PBEsol predicts that a (11-20) slab of BaSrZn2SiSn (space group P3m1, No. 156) (4.4-Å-thick slab) has a conduction band minimum below the vacuum level of 2.76 eV. mBEEF predicts that an antimony-on-nickel substitution (Sb_Ni) in Cr3Si-type V3Ni (substitution level 1/8) has a DOS near EF (about ±0.4 eV) of 1.220 states/eV per atom. mBEEF predicts that neutral antisite indium on the arsenic sublattice (In_As) (site 2 of 4) in InGa4As4Sb (space group Cm, No. 8) (30 atoms per supercell, pure elements as reference) (remark: doubtful: it includes the strain energy of another functional's geometry) has a formation energy of 2.41 eV. r2SCAN gives a slab model of the (010) surface of copper germanium telluride (ca. 13 Å thick, outermost tellurium exchanged for sulfur) an electron work function of 4.84 eV. PBEsol gives NbCoB2 (space group Pnma) a DOS near EF (about ±0.4 eV) of 0.537 states/eV per atom. PBEsol predicts that a (100) slab of zircon-type holmium arsenate (10.6-Å-thick slab) has a conduction band minimum below the vacuum level of 6.13 eV. HSE06 predicts that a (101) slab of AgCu4 (space group P4/nmm, No. 129) (10.7-Å-thick slab) has a DOS near EF (about ±0.2 eV) of 0.236 states/eV per atom. HSE06 gives YPd2Si (space group Pnma) a calculated Eg of 0.00 eV. PBEsol gives a neutral palladium-site vacancy (V_Pd) (next to 6 Ag, 2 Mg and 4 Pd) in MgPd6Ag5 (space group C2/m, No. 12) (simulation box of 36 atoms) a DOS near EF (about ±0.4 eV) of 0.482 states/eV per atom. LDA gives a (0001) slab of titanium digermanide (space group P6_222, No. 180) (11.3-Å-thick slab) a calculated Eg of 0.00 eV. In experiments on bulk TiGe2 (Fddd), the band gap is 0 eV (metallic, no gap). PBEsol+D3(BJ) gives a (11-20) film of HgZnS2 (about 8 Å thick (on the ordered crystal's own axes), with Se for the outermost S) a calculated Eg of 1.41 eV. r2SCAN predicts that a (100) slab of Y3Fe2B2N3 (space group I4/mmm, No. 139) (5.1-Å-thick slab) (remark: doubtful: it includes the strain energy of another functional's geometry) has a γ_surf of 2.38 J/m^2.